| Crystal | Symmetry | Case | Functional | Remark | Result | observed |
|---|---|---|---|---|---|---|
| TiS2 | P-3m1 | - | PBE+D3(BJ) | - | DOS within ~0.4 eV of E<sub>F</sub> 0.216 states/eV per atom | - |
| WSiC2 | P3m1 | neutral C vacancy (next to 4 W), 32-atom cell | r2SCAN | - | average outward movement of the atoms coordinating the defect site -0.285 Å; greatest distance moved by any host atom 0.314 Å | - |
| MnFeNi2 | I-4m2 | (100) surface, 3.6 Å film | PBE | - | work function Φ 4.07 eV | - |
| ZrTiN<sub>2</sub> | P4/mmm, #123 | - | PBEsol | doubtful: it includes the strain energy of another functional's geometry | formation energy from the elements -2.10 eV per atom | - |
| RuCoSi2 | P4/mmm | - | PBEsol | doubtful: it includes the strain energy of another functional's geometry | formation energy from the elements -0.57 eV per atom | - |
| CsRbSnI<sub>6</sub> | F-43m, #216 | - | PBE0 | - | calculated largest E<sub>g</sub> near the Fermi energy 2.092 eV; calculated E<sub>gap</sub> (HOMO-LUMO) 1.396 eV | - |
| CuI | P3m1, #156 | sheet, 3 layers thick | PBE+D3(BJ)+SOC | - | EA 2.52 eV | CuI (F-43m): electron affinity = 3 eV |
| ZnCdSi<sub>2</sub>O<sub>6</sub> | Cm, #8 | - | PBEsol | - | mean separation ⟨d⟩ between zinc and its 4 closest neighbors 1.951 Å; mean separation ⟨d⟩ between cadmium and its 4 closest neighbors 2.209 Å | - |